Calculated properties

a-InGaZnO<sub>4</sub> at a low density of 5.53 g/cm³, O atom (bonded to 1 In and 3 Zn; 3.59 Å from the defect) at interstitial H (charge -1; as a hydroxyl; nearest metals Zn at 2.5 Å, Zn at 2.5 Å, Zn at 2.7 Å, Zn at 3.2 Å and Zn at 3.6 Å) by DFT-r2SCAN (remark: such values missed their lab check; a learned potential made the glass; it may ionize in a larger cell; metals trap two of the electrons, and in HSE06 such forms are almost never as stable as charge +1; includes a lasting rearrangement of the glass) => ¹⁷O quadrupolar coupling constant C_Q -1.22 MHz, asymmetry η<sub>Q</sub> of the quadrupole coupling tensor 0.19